[TASK] N on Si's site near the interface of SiO2 on Si0.75Ge0.25(001) strained to Si, d_int = 2.4 Å (in Si0.75Ge0.25, from interface #1) (remark: one site in one model; shallow levels aren't counted; includes a wider rearrangement of the stack): thermodynamically stable charge state for E_F at the Si0.75Ge0.25 valence band maximum = 0.00 e, favored charge state under n-type-limit conditions, E_F = E_C of Si0.75Ge0.25 = -1 e